orthorhombic K2MgGe4 in Fddd by r2SCAN => net moment 0.00 μB per atom
trigonal Rb2Cr3O6 in P-31m by r²SCAN+U (remark: the magnetic order is undecided) => net moment 0.73 μB per atom
Sb3(C2O4)2Cl5 in P1 by r²SCAN+D4 => net moment 0.00 μB per atom
tetragonal InCrF3 in I4/mcm by r²SCAN+U => net moment 0.00 μB per atom
BeAl2SeS3 in Pmn21 by r²SCANh => net moment 0.00 μB per atom
orthorhombic MnCo2H3 in Immm by r2SCAN => net moment 0.00 μB per atom
tetragonal Cs2CuFeCl6 in I4/mmm by r²SCAN+rVV10 => net moment 0.00 μB per atom
vacancy-ordered double perovskite Rb2HfCl6 in Fm-3m by r²SCAN0 => net moment 0.00 μB per atom
Li10Si2As in R-3m by PBE => net moment 0.00 μB per atom
MgZnO2 in Cm by HSE06 => net moment 0.00 μB per atom
CsYbBr3 in Pm-3m by r²SCAN+rVV10 => net moment 0.00 μB per atom
monoclinic TlAgS in C2/m by optB86b-vdW => net moment 0.00 μB per atom
hexagonal Sc5TiGa3 in P6322 by PBE => net moment 0.24 μB per atom
Suzuki-type Li6FeCl8 by r2SCAN => net moment 0.00 μB per atom
orthorhombic LiBa2AlO4 in Cmc21 by PBE => net moment 0.00 μB per atom
Mn2Ni3AuIn2 in P-4m2 by r2SCAN => net moment 1.18 μB per atom